Computed values

formula	space group	method	shortest distance between two atoms [Å]
alpha-sodium vanadium trioxide	C2/c	HSE06	1.619
MgZrTiO5	C2/m	r2SCAN	1.852
Y6As5Bi	C2/m	r2SCAN	2.854
CaPtSi	P21/c	r2SCAN	2.356
Cd3ZnSe3Te	Cm	HSE06	2.492
AgAuS2	C2/m	r2SCAN	2.375
Ag3MnF7	Cm	PBEsol	1.799
LaY4As5	C2/m	r2SCAN	2.898
Ag2Zn3Ga2	C2/m	r2SCAN	2.655
LiTlHgTe2	C2/m	HSE06	2.800
Rh3Pt7	C2/m	r2SCAN	2.723
Hf2CuGe2	C2/m	r2SCAN	2.359